Q: What does DFT-HSE06 give for a F-for-O substitution (site 1 of 4) in SrSnO₃ in #20 (1 in 24) (remark: doubtful: it includes the strain energy of another functional's geometry)?
A: The ΔE_sub is 0.6 eV.

Q: What does DFT (LDA) give for HfRhSi in #62?
A: The density of states within about 0.4 eV of the Fermi energy is 0.618 states/eV per atom.

Q: What does AM05 give for CaPb₂SnS₄ in #10 (remark: doubtful: it includes the strain energy of another functional's geometry)?
A: The formation energy from the elements is -0.9 eV/atom.

Q: What does DFT-HSE06 give for a sheet of CaTlI3 in P21/m (1 layer)?
A: The conduction band minimum below the vacuum level is 2.4 eV.